Computed values

- O(ads) on the Si-terminated (011) face of IrSi, axes b < a < c, the most weakly bound atom of an adsorbed layer of 10.2 O atoms/nm² (8 per cell), with the others left on the surface, most stable site: rev-vdW-DF2 (remark: the layer reconstructs the surface, and other reconstructions may be lower) maximum displacement of a substrate atom due to all O atoms in the supercell 3.02 Å, host-lattice strain energy per cell due to all O atoms 10.38 eV
- F absorbed interstitially just under the Si-terminated (112) surface of MoSi2 (tetragonal), 8 F* per cell, areal density 9.7 nm⁻², weakest-binding one moved to its minimum-energy site 2.15–4.3 Å under the surface, other F* staying adsorbed: rev-vdW-DF2 (remark: a whole plane shifted sideways, so it may depend on the slab's size) maximum displacement of a substrate atom due to all F atoms in the supercell 1.42 Å, host-lattice strain energy per cell due to all F atoms 5.87 eV